Computed values

Q: What does ωB97X-D3(BJ) give for gaseous SiEt(NMe2)3⁺ (doublet, cation of: tris(dimethylamino)(ethyl)silane)?
A: The largest N-Si-N angle is 110 degrees.

Q: What does LAK on r²SCAN geometries give for an O atom (bonded to 1 In and 3 Zn; 3.12 Å from the defect) at an O vacancy holding one H (charge +1; as H on metal; the missing O was bonded to 1 In, 1 Ga and 2 Zn; nearest metals Zn at 1.9 Å, In at 2.0 Å, Ga at 2.9 Å, Zn at 3.5 Å and Zn at 3.6 Å) in amorphous 5:1:6 indium-gallium-zinc oxide (remark: such values missed their lab check; a learned potential made the glass; includes a lasting rearrangement of the glass)?
A: The quadrupole coupling C_Q of ¹⁷O is -1.23 MHz.

Task: estimate the r²SCAN result for W at an Ti site in a-Ti₄₂Si₈N₅₀ (mean over sites) (remark: not checked against measurements; a learned potential made the glass; sites were chosen for an easy hop of the host's atom).
Answer: binding energy to a neighbouring Ti vacancy (positive if they attract) 0.02 eV and barrier to hop into a neighbouring Ti vacancy 1.66 eV

Task: estimate the ωB97M-V/SMD//B3LYP-D4 with no outer waters result for the aqueous conversion of [MoO2(OH)(H2O)3]⁺ (distorted octahedral, singlet) to [MoO2(OH)(H2O)2]⁺ (trigonal bipyramidal, singlet) (balanced by liquid water) (remark: not checked against measurements).
Answer: standard Gibbs energy change at 25 °C 20.5 kJ/mol

Task: estimate the HSE06 result for interstitial-type O defect near the boundary of non-crystalline SiO₂ on non-crystalline InGaZnO₄ (2.9 Å into the amorphous InGaZnO4 from interface 2, bonded to 2 O + 1 Zn at charge +2, bonded to 1 In + 1 Si + 2 Zn at charge -2) (remark: one site in one model; a metastable level; includes a wider rearrangement of the stack; not converged with the cell's size; an unsure charge correction; its depth differs with its charge; this method missed its lab check).
Answer: transition level above valence band of amorphous InGaZnO4 (-1/-2) 1.48 eV, transition level below conduction band of amorphous InGaZnO4 (-1/-2) 1.14 eV, transition level above valence band of amorphous SiO2 (-1/-2) 2.65 eV and transition level below conduction band of amorphous SiO2 (-1/-2) 4.82 eV

Task: estimate the ωB97M-V//r²SCAN+rVV10 result for HCl adsorbed on amorphous Ta2O5 with 4.7 OH per nm² (coverage 0.79 per nm², intact) (remark: not checked against measurements; one small patch, and a learned potential made the glass; the surface is metastable, as it has a lower form; at best metastable, as a reacted form is lower in r2SCAN+rVV10).
Answer: adsorption energy (negative if bound) -0.45 eV

Q: What does r²SCAN on r²SCAN+rVV10 geometries give for a surface O atom (bonded to Si, and to Mg of the adsorbate; 0.3 Å below the adsorbate-free surface's top heavy atom) beside the adsorbed product of the step O-Mg(C5H5)* + NH3 → O-Mg(NH2)* + CpH (earlier: MgCp2 binds at O-H and loses Cp as CpH) on SiO₂(101) (α-cristobalite, single SiOH: 4.9 nm⁻²) (coverage 0.61 per nm²) (remark: the product may have lower forms)?
A: The Bader charge of O (ground state) is -1.60 e and the Bader charge of O (with the core hole, counting its charge) is -0.87 e.

Q: What does HSE06 on r²SCAN geometries give for an O atom (neighbours In at 2.01 Å (which has 5 O), In at 2.04 Å (3 O), In at 2.11 Å (6 O); 2.74 Å from the defect) at an O vacancy holding one H (charge 0; as H on metal; the missing O was bonded to 4 In; nearest metals In at 2.1 Å, In at 2.1 Å, In at 2.6 Å, In at 2.6 Å and In at 2.9 Å) in amorphous In-Ga-Zn oxide (In:Ga:Zn = 3:1:1) (remark: not checked against measurements; a learned potential made the glass; it may ionize in a larger cell; this form is never the stable one in HSE06)?
A: The isotropic ¹⁷O hyperfine coupling is -26.1 MHz, the principal ¹⁷O hyperfine value (smallest in size) is -12.7 MHz, the principal ¹⁷O hyperfine value (middle in size) is -13.2 MHz and the principal ¹⁷O hyperfine value (largest in size) is -52.5 MHz.

Q: What does r²SCAN+rVV10 give for the reaction Y* + NbCl5(g) → [1 Nb in Y's place, with 2 Cl adsorbed]* + YCl3(g) at a top Y atom (originally bonded to 5 O) on clean Y₂O₃(111) surface of the bixbyite phase (1.94 nm² cell) (remark: not checked against measurements)?
A: The reaction energy of the conversion is -4.80 eV.

Task: estimate the r²SCAN ΔSCF on r²SCAN+rVV10 geometries result for a C atom (bonded to O and S, and to Co of the surface) of intact adsorbed COS on clean CoSi₂(111) surface with Si–Co–Si trilayer termination (coverage 0.91 per nm²) (remark: not checked against measurements; at best metastable, as a reacted form is lower).
Answer: core-level C 1s binding-energy shift (relative to C bonded to O and S in gaseous COS, after adding the adsorbate-free surface's work function) -4.57 eV, initial-state part of the C 1s shift (relative to C bonded to O and S in gaseous COS, after adding the adsorbate-free surface's work function) 0.09 eV and final-state (screening) part of the C 1s shift (relative to C bonded to O and S in gaseous COS, after adding the adsorbate-free surface's work function) -4.66 eV

Task: estimate the HSE06 result for fluorine incorporated in place of oxygen in an amorphous In-Ga-O network (In-to-Ga ratio of 1 to 5) (remark: a learned potential made the glass; not checked against measurements).
Answer: standard deviation over sites of the reaction energy of filling the O vacancy (from ½F2, charge 0 when empty and +1 when filled, Fermi level at the conduction band minimum) 0.40 eV and standard deviation over sites of the reaction energy of filling the O vacancy (from ½F2, charge +2 when empty and +1 when filled, Fermi level at the conduction band minimum) 0.62 eV

Q: What does HSE06 give for N_O in amorphous In-Ga-Zn-O (In:Ga:Zn = 2:1:2) (at an O site originally bonded to Zn at 1.96 Å, In at 2.10 Å, In at 2.18 Å, In at 2.33 Å) (remark: a learned potential made the glass; not checked against measurements, and a related check on crystals missed; the RPA puts such levels lower in energy; one site in one model; may include the glass's own relaxation; includes a lasting rearrangement of the glass)?
A: The transition level below conduction band (+1/-1) is 0.30 eV.

Q: What does r²SCAN+rVV10 give for SiMe3(OH) adsorbed on bare Ir(111) (coverage 0.98 per nm², intact)?
A: The net Bader charge on the adsorbate is 0.07 e and the work function change on adsorption is -1.22 eV.

Task: estimate the r²SCAN+rVV10 result for a 4-atom W cluster on β-Si3N4(10-10) with 4.5 NH2 and 4.5 NH per nm² (unreacted with the surface) (remark: this method missed its lab check; rests on an intact structure that is metastable against reacting with the surface; the flat form isn't level).
Answer: energy of the heaped or upright form less the flat-lying form -0.32 eV

Task: estimate the LAK on r²SCAN geometries result for an O atom (bonded to 3 Ga; 3.76 Å from the defect) at interstitial H (charge -1; as a hydroxyl; nearest metals Ga at 2.4 Å, In at 2.5 Å, In at 2.8 Å, Ga at 2.9 Å and Ga at 3.0 Å) in In-Ga-O in the amorphous phase (In:Ga at. ratio 1:2) (remark: such values missed their lab check; a learned potential made the glass; it may ionize in a larger cell; metals trap two of the electrons, and in HSE06 such forms are almost never as stable as charge +1).
Answer: quadrupole coupling C_Q of ¹⁷O 4.07 MHz

Q: What does scalar-relativistic CCSD(T) give for an isolated pair of neutral Nb and Bi atoms (lowest electronic state found, classical scattering by the repulsive part of the potential, by centre-of-mass energy) (remark: not checked against measurements; less sure, as one determinant describes the pair poorly)?
A: The momentum-transfer cross section (at 100 eV) is 5.91 Å², the momentum-transfer cross section (at 300 eV) is 3.74 Å², the momentum-transfer cross section (at 1000 eV) is 2.11 Å² and the momentum-transfer cross section (at 3000 eV) is 1.17 Å².